According to r2SCAN+rVV10, Rb₂Pb₂USe₆ (rubidium lead uranium selenide) (C2/m) has an electrons per atom (filled shells, Rb 4p) of 6.0, a band centre from the valence band top (filled shells, Rb 4p) of -10.62 eV, an electrons per atom (filled shells, Pb 6s) of 1.9, a band centre from the valence band top (filled shells, Pb 6s) of -6.63 eV, an electrons per atom (filled shells, Pb 6p) of 1.6 and an electrons per atom (filled shells, U 6d) of 2.9.